Calculated properties

Q: What does r²SCAN give for ScIr2Ga [P4/mmm]?
A: The states at Fermi level with spin-orbit coupling is 0.15 per eV per atom.

Q: What does r²SCAN+rVV10 give for C4H6N14Ni [No. 2]?
A: The electron mass (at 15° from [10−1]) is 9.9 m_e and the electron mass (at 19° from a) is 21 m_e.

Task: estimate the r²SCAN+rVV10 shifted to the HSE06 gap result for Cl3OP [No. 62].
Answer: refractive index at 589 nm (along a) 1.68, refractive index at 589 nm (along b) 1.74 and refractive index at 589 nm (along c) 1.72

Task: estimate the r²SCAN result for Ca2RhSn8 [No. 123].
Answer: unscreened plasma energy of free electrons 3.58 eV, least unscreened plasma energy over polarisations 2.80 eV, lowest plasmon 13.58 eV, plasmonic quality −ε1/ε2 at 633 nm 0.74, sunlight absorbed by an opaque piece 26 % and daylight through a 10 nm film 17 %